First-principles data

| compound | symmetry | system | theory | remark | result |
|---|---|---|---|---|---|
| alpha-quartz SiO2 | P3221 | Al on Si's site next to interstitial Li, in its lowest form at each charge | HSE06 | the supercell may bias an open shell's anisotropy; not checked against measurements | lowest principal value of the defect elastic dipole, q = +1, Fermi energy at the valence-band maximum (expansion positive) -1.4 eV; intermediate principal value of the force dipole tensor (elastic dipole, positive for dilation of the crystal) in the +1 charge state, EF at the valence band top 3.2 eV; largest principal value of the elastic dipole tensor in charge state +1 with the Fermi level at the VBM (positive for lattice expansion) 5.9 eV |
| gaseous Mo(CO)5(thf) | - | name: pentacarbonyl(tetrahydrofuran)molybdenum | ωB97M-V//ωB97X-D3(BJ) | not checked against measurements | VIE 7.25 eV; vertical electron affinity (VEA) 0.19 eV; adiabatic electron affinity (optimised anion fragmented but still loosely held together) 0.96 eV; vertical electron detachment energy of the weakly bound anionic fragment complex 2.17 eV |
| a-InGaZnO4 surface at a coverage of 6.9 OH/nm² | - | band of the O-H stretch of OH bonded to Ga and Mo (one mode per cell) at the reacting site before the step O-H* + O-MoO2Cl* → (O)2MoO2* + HCl (earlier: MoO2Cl2 binds at O-H and loses Cl as HCl), 1.2 nm² cell | PBEsol | not checked against measurements; one small patch, and a learned potential made the glass; rough, from few k-points | IR intensity per cell summed over both in-plane directions 16 km/mol |
| rearranged bare monoclinic ZrO2(001) after adsorption of 2.8 HBr/nm² | - | reaction HBr(g) → HBr(surface, split or whole), 1.07 nm² cell | RPBE//r2SCAN+rVV10 | not checked against measurements; a rebuilt layer, which a real surface needn't reach | avg. reaction energy, zero to current coverage -1.15 eV; ΔEr averaged over the coverage interval starting at 0.9 nm⁻² and ending at this coverage -0.81 eV |